{"compound": "monoclinic RhCu2Ir2", "space_group": "C2/m, monoclinic", "method": "HSE03", "density of states N(E) averaged over approximately EF ± 0.2 eV [states/eV per atom]": 0.671}
{"compound": "La4PtIn3", "space_group": "Pmm2", "system": "on the lattice of La4NiIn3", "method": "r2SCAN meta-GGA", "density of states N(E) averaged over approximately EF ± 0.2 eV [states/eV per atom]": 0.807}
{"compound": "MnP-type vanadium monosulfide", "system": "-1% isotropic strain within the (001) plane", "method": "DFT (PBEsol)", "density of states N(E) averaged over approximately EF ± 0.2 eV [states/eV per atom]": 0.899, "E(ε) − E(0) [meV atom⁻¹]": 2.359, "mean in-plane stress (negative in compression) [GPa]": -2.914}
{"compound": "monoclinic VMn2O4", "space_group": "C2/m, monoclinic", "system": "cell parameters taken from Zn2VO4", "method": "DFT (PBEsol)", "density of states N(E) averaged over approximately EF ± 0.2 eV [states/eV per atom]": 0.499, "spin polarization around the Fermi energy [%]": 74.40, "highest spin magnetic moment among all atomic sites [μ_B]": 3.704}
{"compound": "Zr2GaC", "space_group": "R3m", "method": "r2SCAN meta-GGA", "density of states N(E) averaged over approximately EF ± 0.2 eV [states/eV per atom]": 0.311, "mean carrier speed at the Fermi energy [10⁵ m/s]": 5.306, "polarization-averaged intraband plasma energy [eV]": 3.932, "unscreened plasma energy in the basal plane [eV]": 4.642, "ħω_p,c [eV]": 1.814, "(ρλ)_avg over directions [10⁻¹⁶ Ω m²]": 19.44}
{"compound": "TiCuAl5", "space_group": "P4/mmm", "method": "r2SCAN meta-GGA", "density of states N(E) averaged over approximately EF ± 0.2 eV [states/eV per atom]": 0.553}
{"compound": "trigonal Al6InAg3", "space_group": "P-3m1, trigonal", "method": "WC", "remark": "doubtful", "density of states N(E) averaged over approximately EF ± 0.2 eV [states/eV per atom]": 0.332}
{"compound": "Ba3PtAu2As3", "space_group": "R32", "method": "DFT-LDA", "density of states N(E) averaged over approximately EF ± 0.2 eV [states/eV per atom]": 0.215}
{"compound": "hexagonal AgCa3", "space_group": "P-6m2, hexagonal", "system": "cell parameters taken from Ca3Mg", "method": "DFT (PBEsol)", "density of states N(E) averaged over approximately EF ± 0.2 eV [states/eV per atom]": 0.866, "mean carrier speed at the Fermi energy [10⁵ m/s]": 3.844, "polarization-averaged intraband plasma energy [eV]": 3.676, "unscreened plasma energy in the basal plane [eV]": 3.377, "ħω_p,c [eV]": 4.212, "(ρλ)_avg over directions [10⁻¹⁶ Ω m²]": 18.24}
{"compound": "hexagonal lanthanum nitride", "space_group": "P63/mmc, hexagonal", "system": "cell parameters taken from YN", "method": "LAK", "density of states N(E) averaged over approximately EF ± 0.2 eV [states/eV per atom]": 0.163, "mean carrier speed at the Fermi energy [10⁵ m/s]": 3.469}
{"compound": "tetragonal ZrTa2Mg", "space_group": "P4mm, tetragonal", "method": "r2SCAN meta-GGA", "density of states N(E) averaged over approximately EF ± 0.2 eV [states/eV per atom]": 0.928, "polarization-averaged intraband plasma energy [eV]": 4.573, "unscreened plasma energy in the basal plane [eV]": 5.250, "(ρλ)_avg over directions [10⁻¹⁶ Ω m²]": 10.29, "ab-plane ρ × λ [10⁻¹⁶ Ω m²]": 7.814, "ρλ figure of merit for c-axis transport [10⁻¹⁶ Ω m²]": 28.09}
{"compound": "tetragonal Pd4Se", "space_group": "P-421c, tetragonal", "system": "uniaxial strain ε = +2.4% along [001]", "method": "r2SCAN meta-GGA", "density of states N(E) averaged over approximately EF ± 0.2 eV [states/eV per atom]": 0.463, "E(ε) − E(0) [meV atom⁻¹]": 2.033, "σ (uniaxial, tension positive) [GPa]": 1.602}
{"compound": "VRuCoSi3", "space_group": "R3m", "system": "at 6 GPa", "method": "r2SCAN meta-GGA", "density of states N(E) averaged over approximately EF ± 0.2 eV [states/eV per atom]": 0.587}
{"compound": "tetragonal ZnAgLi2", "space_group": "P4/mmm, tetragonal", "system": "under 6 GPa", "method": "vdW-DF2", "remark": "doubtful: it relaxed to a cell whose proportions differ from the given one's by over 8%", "density of states N(E) averaged over approximately EF ± 0.2 eV [states/eV per atom]": 0.322, "mean carrier speed at the Fermi energy [10⁵ m/s]": 8.699}
{"compound": "Y2NiAuC", "space_group": "P4/mmm", "system": "on the lattice of Y2NiCuC", "method": "HSE06 hybrid DFT", "density of states N(E) averaged over approximately EF ± 0.2 eV [states/eV per atom]": 0.426, "spin polarization around the Fermi energy [%]": 23.86, "highest spin magnetic moment among all atomic sites [μ_B]": 0.555}
{"compound": "tetragonal AlZn3Ni4", "space_group": "I4/mmm, tetragonal", "system": "under 5 GPa", "method": "r2SCAN meta-GGA", "density of states N(E) averaged over approximately EF ± 0.2 eV [states/eV per atom]": 0.331}